Crystal; Space group; Functional; Result
AgNi₂S₄; Fd3̄m, No. 227; DFT-r2SCAN; "imaginary part of the interband dielectric function at 0.5 eV 38; imaginary part of the interband dielectric function at 0.75 eV 28; imaginary part of the interband dielectric function at 1 eV 18; imaginary part of the interband dielectric function at 1.25 eV 20; imaginary part of the interband dielectric function at 1.5 eV 17; imaginary part of the interband dielectric function at 2 eV 13"
FeCoNiGa; F4̄3m, No. 216; DFT-r2SCAN; "imaginary part of the interband dielectric function at 0.5 eV 11; imaginary part of the interband dielectric function at 0.75 eV 3.2; imaginary part of the interband dielectric function at 1 eV 2.9; imaginary part of the interband dielectric function at 1.25 eV 8.2; imaginary part of the interband dielectric function at 1.5 eV 12; imaginary part of the interband dielectric function at 2 eV 17"
In₂GeTe₄; I4̄2m, No. 121; r2SCAN+rVV10; "imaginary part of the interband dielectric function at 0.5 eV 0.00; imaginary part of the interband dielectric function at 0.75 eV 0.01; imaginary part of the interband dielectric function at 1 eV 0.22; imaginary part of the interband dielectric function at 1.25 eV 6.2; imaginary part of the interband dielectric function at 1.5 eV 6.7; imaginary part of the interband dielectric function at 2 eV 6.2"
Ca₂PdAl₆; P3̄m1, No. 164; DFT-r2SCAN; "imaginary part of the interband dielectric function at 0.5 eV 64; imaginary part of the interband dielectric function at 0.75 eV 49; imaginary part of the interband dielectric function at 1 eV 49; imaginary part of the interband dielectric function at 1.25 eV 42; imaginary part of the interband dielectric function at 1.5 eV 33; imaginary part of the interband dielectric function at 2 eV 17"
Ti₃CSe; Cmcm, No. 63; DFT-r2SCAN; "imaginary part of the interband dielectric function at 3 eV 12; imaginary part of the interband dielectric function at 5 eV 9.7"
ZrCo₂Pt; P4/mmm, No. 123; DFT-r2SCAN; "imaginary part of the interband dielectric function at 3 eV 25; imaginary part of the interband dielectric function at 5 eV 9.0"
In₃SnTe₄; I4/mmm, No. 139; r2SCAN+rVV10; "imaginary part of the interband dielectric function at 0.5 eV 62; imaginary part of the interband dielectric function at 0.75 eV 32; imaginary part of the interband dielectric function at 1 eV 15; imaginary part of the interband dielectric function at 1.25 eV 7.0; imaginary part of the interband dielectric function at 1.5 eV 7.7; imaginary part of the interband dielectric function at 2 eV 18"
Pt2Mo-type MoNi₂; -; DFT-r2SCAN; "imaginary part of the interband dielectric function at 3 eV 27; imaginary part of the interband dielectric function at 5 eV 8.9"
HfIr₂Si₂; I4/mmm, No. 139; DFT-r2SCAN; "imaginary part of the interband dielectric function at 0.5 eV 19; imaginary part of the interband dielectric function at 0.75 eV 21; imaginary part of the interband dielectric function at 1 eV 23; imaginary part of the interband dielectric function at 1.25 eV 24; imaginary part of the interband dielectric function at 1.5 eV 23; imaginary part of the interband dielectric function at 2 eV 15"
Y₂ScRhPd₂Sn₃; Amm2, No. 38; DFT-r2SCAN; "imaginary part of the interband dielectric function at 3 eV 17; imaginary part of the interband dielectric function at 5 eV 8.1"
ZrCuIn; Cmcm, No. 63; DFT-r2SCAN; "imaginary part of the interband dielectric function at 3 eV 17; imaginary part of the interband dielectric function at 5 eV 11"
Sr₄Pt₂Zn₃; C2/m, No. 12; DFT-r2SCAN; "imaginary part of the interband dielectric function at 3 eV 5.0; imaginary part of the interband dielectric function at 5 eV 3.7"
SnNb3S6; P6322; DFT-r2SCAN; "imaginary part of the interband dielectric function at 0.5 eV 4.7; imaginary part of the interband dielectric function at 0.75 eV 2.4; imaginary part of the interband dielectric function at 1 eV 1.7; imaginary part of the interband dielectric function at 1.25 eV 1.7; imaginary part of the interband dielectric function at 1.5 eV 1.0; imaginary part of the interband dielectric function at 2 eV 9.3"
Mg₃Rh₂; I4/mmm, No. 139; DFT-r2SCAN; "imaginary part of the interband dielectric function at 3 eV 9.0; imaginary part of the interband dielectric function at 5 eV 5.0"
YRu₂GeP; I4mm, No. 107; DFT-r2SCAN; "imaginary part of the interband dielectric function at 3 eV 11; imaginary part of the interband dielectric function at 5 eV 9.9"
TaRh₆Be₅; Immm, No. 71; DFT-r2SCAN; "imaginary part of the interband dielectric function at 3 eV 17; imaginary part of the interband dielectric function at 5 eV 8.8"
Sr₂IrPdAl₄; Amm2, No. 38; DFT-r2SCAN; "imaginary part of the interband dielectric function at 3 eV 7.8; imaginary part of the interband dielectric function at 5 eV 5.4"
MgIn₅Sn₄; P4/mmm, No. 123; DFT-r2SCAN; "imaginary part of the interband dielectric function at 0.5 eV 166; imaginary part of the interband dielectric function at 0.75 eV 100; imaginary part of the interband dielectric function at 1 eV 67; imaginary part of the interband dielectric function at 1.25 eV 46; imaginary part of the interband dielectric function at 1.5 eV 30; imaginary part of the interband dielectric function at 2 eV 17"
Tb₂Co₂I; P6₃/mmc, No. 194; DFT-r2SCAN; "imaginary part of the interband dielectric function at 0.5 eV 36; imaginary part of the interband dielectric function at 0.75 eV 19; imaginary part of the interband dielectric function at 1 eV 13; imaginary part of the interband dielectric function at 1.25 eV 14; imaginary part of the interband dielectric function at 1.5 eV 14; imaginary part of the interband dielectric function at 2 eV 14"
CoNiPd; I4mm; DFT-r2SCAN; "imaginary part of the interband dielectric function at 3 eV 12; imaginary part of the interband dielectric function at 5 eV 5.1"
Mg₆Ir₂Zn; P4₂/mnm, No. 136; DFT-r2SCAN; "imaginary part of the interband dielectric function at 3 eV 13; imaginary part of the interband dielectric function at 5 eV 5.1"
SrMnRuGe₂; I4̄m2, No. 119; DFT-r2SCAN; "imaginary part of the interband dielectric function at 0.5 eV 25; imaginary part of the interband dielectric function at 0.75 eV 15; imaginary part of the interband dielectric function at 1 eV 16; imaginary part of the interband dielectric function at 1.25 eV 16; imaginary part of the interband dielectric function at 1.5 eV 19; imaginary part of the interband dielectric function at 2 eV 15"
Ta₄Rh₅In; P4/mmm, No. 123; DFT-r2SCAN; "imaginary part of the interband dielectric function at 0.5 eV 51; imaginary part of the interband dielectric function at 0.75 eV 24; imaginary part of the interband dielectric function at 1 eV 27; imaginary part of the interband dielectric function at 1.25 eV 23; imaginary part of the interband dielectric function at 1.5 eV 20; imaginary part of the interband dielectric function at 2 eV 27"
Ni₂CoSb; P4/mmm, No. 123; DFT-r2SCAN; "imaginary part of the interband dielectric function at 3 eV 11; imaginary part of the interband dielectric function at 5 eV 9.0"